DFT results

Compound & Case & Functional & Remark & Shortest Re–I distance [Å] \\
\hline
gaseous ReI5⁺ & quartet, rearranged, cation of: rhenium pentaiodide & ωB97X-D3(BJ) & a ground state's spin is unsure & 2.484 \\